DFT results

## orthorhombic BiSbSe3 (Pmn21, No. 31), 2D sheet, number of layers: 2
r2SCAN+D4 results
ionization energy: 5.36 eV

## Cu8Sb, (110)-cut slab, about 11 Å thick, with silver in place of the outermost copper
LDA results
work function: 4.92 eV

## tetragonal LaNb2Al4 (I4/mmm, No. 139), neutral La vacancy (V_{La}), 28 atoms per supercell
r2SCAN results
density of states within about 0.4 eV of the Fermi level: 0.657 states/eV per atom

## monoclinic Cd3Zn2S5 (Cm, No. 8)
r2SCAN results
lattice constant a: 6.931 Å
lattice constant b: 4.001 Å
lattice constant c: 16.73 Å

## orthorhombic Pd2B (Pnnm, No. 58), Zn-for-Pd substitution (Zn_{Pd}), 1 of 16 replaced
OFR2 results
density of states within about 0.4 eV of the Fermi level: 0.249 states/eV per atom

## monoclinic In2GaP2As (Cm, No. 8), neutral antisite In on the Ga sublattice (In_{Ga}) (next to 1 As and 3 P), 36 atoms per supercell
r2SCAN results
mean outward shift of the defect site's first shell of neighbours: 0.143 Å
largest shift of a host atom: 0.145 Å

## Ruddlesden-Popper K3Ni2F7, O-for-F substitution (O_{F}) (site 3 of 3), 1 of 14 replaced
PBEsol results
remark: not the ground state
net spin moment of the cell: 7 μB
largest spin moment on one atom: 1.664 μB

## cubic MnRh2Al(110) slab (Fm-3m, No. 225), 4.2 Å slab
HISS results
remark: doubtful
spin polarisation near the Fermi level: -29.96 %

## rock-salt ZrN (Fm-3m), Pd substituting for Zr, 1 in 16
HSE06 results
density of states within about 0.4 eV of the Fermi level: 0.257 states/eV per atom

## tetragonal Ta2Nb2Ru (I4/mmm, No. 139), Ti-for-Ta substitution (Ti_{Ta}), 1 of 10 replaced
OFR2 results
remark: doubtful: it includes the strain energy of another functional's geometry
substitution energy: -0.27 eV

## Ti4Ag3AuZn8 (I4/mmm)
PBEsol results
density: 8.394 g/cm³
mean distance to the nearest neighbour: 2.759 Å
lattice constant a: 7.961 Å
lattice constant c: 7.710 Å
mean distance from Au to its 12 nearest neighbours: 2.785 Å
mean distance from Ag to its 12 nearest neighbours: 2.786 Å

## monoclinic Mo5Se9Te (Cm, No. 8), 2D sheet, 1L nanosheet
rev-vdW-DF2 results
remark: doubtful
ionization energy: 5.57 eV

## orthorhombic Sr2CaSe3 (Cmcm, No. 63)
MACE-MPA-0 (machine-learned potential) results
shear modulus (Hill average): 25.14 GPa
Young's modulus (Hill average): 62.59 GPa
highest zone-centre vibration of the computed cell: 208.8 cm⁻¹
energy of mixing from CaSe and SrSe in the P63/mmc structure: 8.901 meV/atom
Poisson's ratio (Hill average): 0.245
longitudinal speed of sound in a polycrystal: 4.218 km/s

## tetragonal Fr2PtH2 (I4/mmm, No. 139), Rh-for-Pt substitution (Rh_{Pt}), 1 of 5 replaced
r2SCAN results
remark: doubtful
largest spin moment on one atom: 0.328 μB

## VRh6Ga (P4/mmm), Ir substituting for Rh (next to 8 Rh and 4 V), 1 in 24
AM05 results
density of states within about 0.4 eV of the Fermi level: 0.925 states/eV per atom

## orthorhombic Fe14ZnGe (Cmmm, No. 65), neutral Fe vacancy (V_{Fe}) (site 6 of 6), 32 atoms per supercell
vdW-DF-C09 results
density of states within about 0.4 eV of the Fermi level: 0.934 states/eV per atom
spin polarisation near the Fermi level: -17.53 %
net spin moment of the cell: 63.09 μB
largest spin moment on one atom: 2.554 μB